Computed values

CaTiIr2Ge (I-4m2) by HISS -> bulk modulus B 153 GPa
LiNbO3-type zinc metagermanate by rev-vdW-DF2 -> computed electronic band gap 1.5 eV
Ti2Zr4B3C (C2), on the lattice of Hf2Zr4B3C by GGA-PBEsol -> near-Fermi-level density of states (DOS, window half-width ≈ 0.2 eV) 0.664 states/eV per atom
WRu<sub>3</sub> (P6<sub>3</sub>/mmc) by SevenNet-l3i5 (machine-learned potential) -> atomic volume 14 Å^3/atom